DFT results

Crystal, Space group, Functional, Remark, Formation energy referenced to the C2/m phases of Cs2SrSn2Se4 and Cs2SrSn2S4 [meV/atom]
Cs2 S2 Se2 Sn2 Sr1, C2/m, hybrid DFT (HSE06), doubtful: the cell and its end members may not have kept one structure, -0.554